| compound | symmetry | system | functional | remark | result |
|---|---|---|---|---|---|
| MnCo2Al | Fm-3m | Sn substituting for Mn, 1 in 8 | r2SCAN | - | mean density of states in a window of roughly ±0.4 eV centred on E_F 0.679 states/eV per atom; spin polarization around the Fermi energy 21.62 %; net spin magnetization integrated over the cell 30.54 μB; maximum site-projected spin moment 3.053 μB |
| Ti3Cu2O | P4132 | neutral Cu vacancy, 24-atom cell | LDA | - | mean density of states in a window of roughly ±0.4 eV centred on E_F 0.981 states/eV per atom |
| Ir₃Si | I4/mcm | point defect Ge(Si), 25% Ge doping | HSE06 | - | mean density of states in a window of roughly ±0.4 eV centred on E_F 0.382 states/eV per atom |
| tetragonal diplatinum silicide | - | point defect Cd(Si), 1 of 8 replaced | optB86b-vdW | doubtful: the cell's symmetry or starting geometry may have kept it from a lower structure | mean density of states in a window of roughly ±0.4 eV centred on E_F 0.371 states/eV per atom |
| Pt₂Ru₃La₈ | P-1 | neutral point defect Pt(La) (site 2 of 4), 26-atom supercell | HSE06 | - | mean density of states in a window of roughly ±0.4 eV centred on E_F 0.490 states/eV per atom |
| ReMoSe₄ | Pmmn | - | r2SCAN+SOC | - | mean density of states in a window of roughly ±0.4 eV centred on E_F 0.402 states/eV per atom |
| PtSn₂TaSe₈ | P3m1 | - | rVV10 | - | mean density of states in a window of roughly ±0.4 eV centred on E_F 0.288 states/eV per atom; G_H 20.63 GPa; VRH-averaged elastic modulus E 52.74 GPa; elastic stiffness c11 111.5 GPa; elastic stiffness c12 34.42 GPa; elastic stiffness c13 20.58 GPa |
| Co2AuS4 | I41/amd | neutral Au vacancy, 28-atom cell | optB88-vdW | - | mean density of states in a window of roughly ±0.4 eV centred on E_F 0.567 states/eV per atom |
| pentatantalum trisilicide (Ta₅Si₃) | Fmmm | point defect Cd(Ta) (4-fold site), 1 of 20 replaced | rev-vdW-DF2 | - | mean density of states in a window of roughly ±0.4 eV centred on E_F 0.387 states/eV per atom |
| Mo₁₀Ta | C2/m | neutral point defect v(Mo) (site 4 of 5), 33-atom supercell | SG4 | - | mean density of states in a window of roughly ±0.4 eV centred on E_F 0.645 states/eV per atom |
| AlPd₄ | P2₁3 | point defect Ni(Pd) (site 1 of 2), 3.12% Ni doping | r2SCAN+rVV10 | - | mean density of states in a window of roughly ±0.4 eV centred on E_F 0.646 states/eV per atom |
| Ni5GeAs | P4/mmm | neutral As interstitial, 28-atom cell | AM05 | - | mean density of states in a window of roughly ±0.4 eV centred on E_F 0.640 states/eV per atom |
| TiW₂HfSi₄ | Pm | point defect Sb(Si) (site 1 of 4), 1 of 16 replaced | AM05 | - | mean density of states in a window of roughly ±0.4 eV centred on E_F 0.425 states/eV per atom |
| Nb₃ZrC₄ | R-3m | neutral point defect Zr(Nb) (site 1 of 2), 32-atom supercell | BEEF-vdW | - | mean density of states in a window of roughly ±0.4 eV centred on E_F 0.334 states/eV per atom |
| Mg₄BaGe₂Si | P4/mmm | - | PBEsol | - | mean density of states in a window of roughly ±0.4 eV centred on E_F 0.198 states/eV per atom |
| Mn5Si3-type Y₅Si₃ | - | point defect Zn(Si), 1 of 12 replaced | HSE06 | - | mean density of states in a window of roughly ±0.4 eV centred on E_F 0.476 states/eV per atom |